Calculated properties

near-interface V_O for SiO$_{2}$ on the polar c-plane faces of 4H-SiC (0.9 Å into the amorphous SiO2 from interface 1, the Si face, (0001), of 4H-SiC against SiO2, total charge 0, reaction: Si-Si + H2O → Si-OH + H-Si) was studied in r²SCAN+rVV10 + transition-state theory with a kT/h prefactor (remark: one path at one site in one model; the bonds that change differ from those named; an end point may not be fully relaxed; more than one step, with one saddle converged; not checked against measurements), where its log10 of the zero-point-energy-corrected forward reaction frequency in Hz (s⁻¹) at 125 °C equals -9.6, its log10 of the zero-point-energy-corrected forward reaction frequency in Hz (s⁻¹) at 400 °C equals -0.2, its log10(k$_{rev}$/s⁻¹) with zero-point energy correction at 125 °C equals -12.9 and its log10(k$_{rev}$/s⁻¹) with zero-point energy correction at 400 °C equals -2.1.
Within HSE06 + transition-state theory with a kT/h prefactor, a Si dangling bond (backed by three Si, a model of the Pb1 centre) near the interface of (001) silicon with a SiO$_{2}$ overlayer (0.6 Å into the Si from interface 2, total charge 0, reaction: Si• + H2 → Si-H + H) (remark: one path at one site in one model; this method missed its lab check) is found to have a log10 of the zero-point-energy-corrected forward reaction frequency in Hz (s⁻¹) at 125 °C of 1.4 and a log10 of the zero-point-energy-corrected forward reaction frequency in Hz (s⁻¹) at 400 °C of 6.3.
Within r²SCAN+rVV10 + transition-state theory with a kT/h prefactor, a regular Si-Si bond near the SiO$_{2}$/strained-Si$_{0.75}$Ge$_{0.25}$(001) interface (lattice-matched in plane to Si) (1.6 Å into the Si0.75Ge0.25 from interface 1, total charge 0, reaction: Si-Si + HCl → Si-Cl + H-Si) (remark: one path at one site in one model; more than one step, with one saddle converged; not checked against measurements) is found to have a log10 of the zero-point-energy-corrected forward reaction frequency in Hz (s⁻¹) at 125 °C of -3.3, a log10 of the zero-point-energy-corrected forward reaction frequency in Hz (s⁻¹) at 400 °C of 3.6, a log10(k$_{rev}$/s⁻¹) with zero-point energy correction at 125 °C of 2.7 and a log10(k$_{rev}$/s⁻¹) with zero-point energy correction at 400 °C of 7.1.